gaseous Hf(O)H2 (name: dihydridooxohafnium) was studied in binary-encounter-Bethe (BEB) theory on Hartree-Fock orbitals with an ωB97M-V threshold (remark: not checked against measurements; Hartree-Fock's electronic state may differ from DFT's), where its total electron-impact ionization cross section at 100 eV equals 6.69 Å², its total electron-impact ionization cross section at 200 eV equals 5.35 Å², its total electron-impact ionization cross section at 500 eV equals 3.18 Å² and its total electron-impact ionization cross section at 1000 eV equals 1.94 Å². Within binary-encounter-Bethe (BEB) theory on Hartree-Fock orbitals with an ωB97M-V threshold, gaseous RuO2Br2 (name: dibromodioxoruthenium) (remark: not checked against measurements; its ionization threshold is unsure; Hartree-Fock's electronic state may differ from DFT's) is found to have a total electron-impact ionization cross section at 100 eV of 13.1 Å², a total electron-impact ionization cross section at 200 eV of 10.6 Å², a total electron-impact ionization cross section at 500 eV of 6.38 Å² and a total electron-impact ionization cross section at 1000 eV of 3.91 Å². gaseous ClCO (name: chloroformyl radical) was studied in binary-encounter-Bethe (BEB) theory on Hartree-Fock orbitals with an ωB97M-V threshold (remark: not checked against measurements), where its total electron-impact ionization cross section at 100 eV equals 5.58 Å², its total electron-impact ionization cross section at 200 eV equals 4.61 Å², its total electron-impact ionization cross section at 500 eV equals 2.78 Å² and its total electron-impact ionization cross section at 1000 eV equals 1.71 Å². gaseous Mo(SiH3)F5 (name: pentafluoro(silyl)molybdenum) was studied in binary-encounter-Bethe (BEB) theory on Hartree-Fock orbitals with an ωB97M-V threshold (remark: not checked against measurements; Hartree-Fock's electronic state may differ from DFT's), where its total electron-impact ionization cross section at 100 eV equals 11.6 Å², its total electron-impact ionization cross section at 200 eV equals 10.4 Å², its total electron-impact ionization cross section at 500 eV equals 6.78 Å² and its total electron-impact ionization cross section at 1000 eV equals 4.29 Å². gaseous BCl3(thf) (name: trichloro(tetrahydrofuran)boron) was studied in binary-encounter-Bethe (BEB) theory on Hartree-Fock orbitals with an ωB97M-V threshold (remark: not checked against measurements), where its total electron-impact ionization cross section at 100 eV equals 21.0 Å², its total electron-impact ionization cross section at 200 eV equals 16.7 Å², its total electron-impact ionization cross section at 500 eV equals 9.80 Å² and its total electron-impact ionization cross section at 1000 eV equals 5.94 Å². Within binary-encounter-Bethe (BEB) theory on Hartree-Fock orbitals with an ωB97M-V threshold, gaseous CF3CH2OH (name: 2,2,2-trifluoroethanol) (remark: not checked against measurements) is found to have a total electron-impact ionization cross section at 100 eV of 8.00 Å², a total electron-impact ionization cross section at 200 eV of 7.31 Å², a total electron-impact ionization cross section at 500 eV of 4.80 Å² and a total electron-impact ionization cross section at 1000 eV of 3.05 Å². Within binary-encounter-Bethe (BEB) theory on Hartree-Fock orbitals with an ωB97M-V threshold, gaseous CrO2HEt (name: ethylhydridodioxochromium) (remark: not checked against measurements; its ionization threshold is unsure; Hartree-Fock's electronic state may differ from DFT's) is found to have a total electron-impact ionization cross section at 100 eV of 10.9 Å², a total electron-impact ionization cross section at 200 eV of 9.26 Å², a total electron-impact ionization cross section at 500 eV of 5.77 Å² and a total electron-impact ionization cross section at 1000 eV of 3.59 Å². gaseous SiMe4 (name: tetramethylsilane) was studied in binary-encounter-Bethe (BEB) theory on Hartree-Fock orbitals with an ωB97M-V threshold (remark: not checked against measurements), where its total electron-impact ionization cross section at 100 eV equals 14.9 Å², its total electron-impact ionization cross section at 200 eV equals 11.5 Å², its total electron-impact ionization cross section at 500 eV equals 6.63 Å² and its total electron-impact ionization cross section at 1000 eV equals 3.98 Å².